Measurements on CaSiO3 (Pm-3m) find a density of 4.23 g/cm³ (perovskite, 298 K). At the PBE level, cubic CaSiO3 perovskite (Pm-3m) shows a density of 4.105 g/cm3, a mean nearest-neighbour (NN) spacing of 1.954 Å, a unit-cell parameter a of 3.609 Å and an average distance from the Ca site to its 12 nearest neighbors of 2.552 Å.

According to r2SCAN, the lithium magnesium oxide LiMg2O4 (Imma) (remark: doubtful: it includes the strain energy of another functional's geometry) has a ΔH_f of -1.67 eV/atom.